[DFT (r2SCAN)] X1-Er2SiO5: 5d-projected electron count per Er site in the occupied bands = 1.2, mean energy of the filled erbium 5d states measured from the valence band edge = -2.72 eV, 3p-projected electron count per Si site in the occupied bands = 0.9, mean energy of the filled silicon 3p states measured from the valence band edge = -3.95 eV, 2p-projected electron count per O site in the occupied bands = 5.0, mean energy of the filled oxygen 2p states measured from the valence band edge = -2.22 eV
[DFT (r2SCAN)] O3-type NaTiS2: 3d-projected electron count per Ti site in the occupied bands = 2.7, normalized first moment of the occupied Ti 3d projected density of states about E_F = -3.05 eV, 3p-projected electron count per S site in the occupied bands = 4.9, normalized first moment of the occupied S 3p projected density of states about E_F = -4.02 eV
[DFT (r2SCAN)] Y3RhGa3Si2 (space group P-62m): 4p-projected electron count per Ga site in the occupied bands = 2.2, normalized first moment of the occupied Ga 4p projected density of states about E_F = -3.62 eV, 3p-projected electron count per Si site in the occupied bands = 2.9, normalized first moment of the occupied Si 3p projected density of states about E_F = -3.08 eV
[DFT (r2SCAN)] barium palladium chromium oxide BaPdCr2O8 (space group P-3): 2p-projected electron count per O site in the occupied bands = 4.8, mean energy of the filled oxygen 2p states measured from the valence band edge = -3.58 eV
[DFT (r2SCAN)] Li-Pt-Al compound LiPtAl2 (space group Fm-3m): 5d-projected electron count per Pt site in the occupied bands = 9.0, normalized first moment of the occupied Pt 5d projected density of states about E_F = -4.49 eV, 3p-projected electron count per Al site in the occupied bands = 2.4, normalized first moment of the occupied Al 3p projected density of states about E_F = -3.90 eV
[r2SCAN+U+rVV10] Cu3(TeO3)2F2 (space group C2/m): 3d-projected electron count per Cu site in the occupied bands = 9.2, mean energy of the filled copper 3d states measured from the valence band edge = -3.26 eV, 5s-projected electron count per Te site in the occupied bands = 1.4, mean energy of the filled tellurium 5s states measured from the valence band edge = -8.46 eV, 5p-projected electron count per Te site in the occupied bands = 1.9, mean energy of the filled tellurium 5p states measured from the valence band edge = -4.39 eV
[DFT (r2SCAN)] Ta-Nb-Mo compound Ta4NbMo (space group C2/m): 5d-projected electron count per Ta site in the occupied bands = 3.9, normalized first moment of the occupied Ta 5d projected density of states about E_F = -1.82 eV, 4d-projected electron count per Nb site in the occupied bands = 4.4, normalized first moment of the occupied Nb 4d projected density of states about E_F = -1.74 eV, 4d-projected electron count per Mo site in the occupied bands = 5.4, normalized first moment of the occupied Mo 4d projected density of states about E_F = -1.97 eV
[r2SCAN+rVV10] AcTeF (space group P-6m2): 5p-projected electron count per Te site in the occupied bands = 4.4, mean energy of the filled tellurium 5p states measured from the valence band edge = -1.44 eV, 2p-projected electron count per F site in the occupied bands = 5.4, mean energy of the filled fluorine 2p states measured from the valence band edge = -5.60 eV
[r2SCAN+U] Ba2V3HP6O22 (space group P-1): 3p-projected electron count per P site in the occupied bands = 1.0, mean energy of the filled phosphorus 3p states measured from the valence band edge = -6.87 eV, 2p-projected electron count per O site in the occupied bands = 5.0, mean energy of the filled oxygen 2p states measured from the valence band edge = -4.60 eV
[DFT (r2SCAN)] Y-Zn-Al compound Y2Zn3Al (space group Fmmm): 4d-projected electron count per Y site in the occupied bands = 2.5, normalized first moment of the occupied Y 4d projected density of states about E_F = -1.90 eV, 3d-projected electron count per Zn site in the occupied bands = 9.9, normalized first moment of the occupied Zn 3d projected density of states about E_F = -7.27 eV, 3p-projected electron count per Al site in the occupied bands = 3.0, normalized first moment of the occupied Al 3p projected density of states about E_F = -2.07 eV
[DFT (r2SCAN)] SrCu4P2 (space group P42/mnm): 3d-projected electron count per Cu site in the occupied bands = 9.8, normalized first moment of the occupied Cu 3d projected density of states about E_F = -3.29 eV, 3p-projected electron count per P site in the occupied bands = 4.4, normalized first moment of the occupied P 3p projected density of states about E_F = -3.74 eV
[DFT (r2SCAN)] CuZn8 (space group I4/mmm): 3d-projected electron count per Cu site in the occupied bands = 9.8, normalized first moment of the occupied Cu 3d projected density of states about E_F = -3.59 eV, 3d-projected electron count per Zn site in the occupied bands = 10, normalized first moment of the occupied Zn 3d projected density of states about E_F = -8.04 eV